First-principles data

[DFT-r2SCAN] HfPd2Zn3 (P6/mmm) (remark: metallic, and in good metals electrons carry most of the heat): B/G ratio = 2.60, longitudinal wave velocity = 4.66 km/s, vt = 2.35 km/s, average sound speed v_avg = 2.63 km/s, θ_Debye = 313 K, minimum phonon thermal conductivity = 0.83 W/(m K)
[r²SCAN+rVV10] SbAs3Te6 (P21/m): elastic tensor component C46 = 9.7 GPa
[DFT-HSE06] Ca3Cu2O5 (Immm): calculated band gap = 3.05 eV
[DFT-r2SCAN] MnIr2Pt (P4/mmm): magnitude of the spin contribution to the manganese magnetic moment in the presence of SOC = 3.68 μB